First-principles data

Within r²SCAN+rVV10, a single Cu adatom at an A step (with a square microfacet) of Mg(0001) (remark: the adatom is metastable, as it's lower once it enters or rearranges the surface) is found to have an energy at the step's foot relative to the terrace of -0.847 eV.
The band of the Si-O stretch of OH bonded to Si (mixed with the motion of the slab's own bonds; the higher in wavenumber of 2 such; one mode per cell) at the reacting site after the step O-Ru(C5H5)* + H2O → O-Ru(OH)* + CpH (earlier: RuCp2 binds at O-H and loses Cp as CpH) on SiO₂(101) (α-cristobalite, 4.9 single silanols/nm²) (1.6 nm² cell) was studied in DFT (PBEsol) (remark: not checked against measurements; the product may have lower forms), where its infrared intensity (per cell, field normal to the surface) equals 50 km/mol.
the aqueous cleavage of the Si-O bond of Si(OSiH3)2F-OSiH3 (a cluster model of SiO2) by acetic acid (3 further explicit waters, etchant at 1 mol/L, an alternative to the lowest path found, associative path) was studied in r²SCAN-D4/SMD//B3LYP-D4 (remark: this method missed its lab check), where its Gibbs energy barrier at 25 °C (largest rise from the reactants or any minimum reached first) equals 78.0 kJ/mol.
Si at the Σ11 (332)[1-10] symmetric tilt grain boundary in fcc Cu (0.83 solute atoms per nm²) was studied in RPBE (remark: the same calculation in r2SCAN missed its lab check), where its segregation energy from its most stable site in bulk Cu (negative if bound) (most stable site) equals -0.21 eV.
One impact of a neutral 50 eV Ar atom on GaN(0001), with three Cl for every four top Ga atoms (incident along the normal, on a line that passes 1.65 Å from Cl 1.8 Å above the top and 1.91 Å from Cl 1.8 Å above the top, slab at 0 K) was studied in r²SCAN molecular dynamics (remark: the total energy wasn't well conserved; one trajectory, not a mean), where its kinetic energy of the atoms that stay (at the run's end, after 694 fs) equals 7.57 eV, its gain in potential energy (at the run's end, after 694 fs) equals 17.87 eV and its energy carried off by the damping that stands for the surrounding solid (at the run's end, after 694 fs) equals 19.22 eV.
in-diffusion of O at Si/Ti-terminated C54-TiSi₂(131) (axes a < b < c, the most weakly bound atom of an adsorbed layer of 9.5 O atoms/nm² (7 per cell), with the others left on the surface, from its most stable site on the surface to that up to 2.15 Å deep) was studied in RPBE on rescaled rev-vdW-DF2 geometries (remark: not checked against measurements), where its overall barrier (without zero-point energy) equals 1.15 eV.
The ligand transfer F* + Hacac → acac* + HF, which hands acac to the added Ga atom (originally bonded to 6 F) on GaF₃(01-12) with a single GaF₃ unit added (2.01 nm² cell) was studied in HSE06-D3(BJ)//r²SCAN+rVV10 (remark: not checked against measurements; the product has a lower form), where its reaction energy (from the separated reactants to the separated products) equals -0.63 eV and its desorption energy of the gaseous product equals 0.24 eV.
Within HSE06 on r²SCAN geometries, an In atom (bonded to 4 O; 3.51 Å from the defect) at two interstitial H from a split H2 (charge 0; as one H on metal and a hydroxyl; the metals nearest to either H are Zn at 1.6 Å, Zn at 2.3 Å, Zn at 2.4 Å, Zn at 2.4 Å and Zn at 2.6 Å) in amorphous In-Zn mixed oxide with a molar In-to-Zn ratio of 1:3 (remark: such values missed their lab check, which had only other elements; a learned potential made the glass; the sign means little, as η is near 1) is found to have a quadrupole coupling C_Q of ¹¹⁵In of 201 MHz.